| Crystal | Space group | Functional | Remark | Result |
|---|---|---|---|---|
| ZrMnIn5 | P4/mmm | DFT-r2SCAN | - | Zr 4d projected DOS at the Fermi level (states/eV per Zr atom) 0.63; Mn 3d projected DOS at the Fermi level (states/eV per Mn atom) 0.54; In 5s projected DOS at the Fermi level (states/eV per In atom) 0.043; In 5p projected DOS at the Fermi level (states/eV per In atom) 0.16 |
| Ca2Au3Zn6 | P-62m | DFT-r2SCAN | metallic, and in good metals electrons carry most of the heat | B/G ratio 3.57; longitudinal sound velocity 3.38 km s⁻¹; S-wave velocity V<sub>S</sub> 1.53 km s⁻¹; v<sub>m</sub> 1.72 km s⁻¹; Debye temperature 191 K; amorphous limit of the lattice thermal conductivity 0.50 W/(m·K) |
| Rh<sub>9</sub>YLa<sub>2</sub> | R-3m, No. 166 | DFT-r2SCAN | - | ε<sub>2</sub>^inter(3 eV) 17; ε<sub>2</sub>^inter(5 eV) 8.0 |
| Zn<sub>4</sub>Ag<sub>4</sub>Y<sub>3</sub> | Immm, No. 71 | DFT-r2SCAN | - | ρλ product along the least favorable axis 17.5 ×10⁻¹⁶ Ω m² |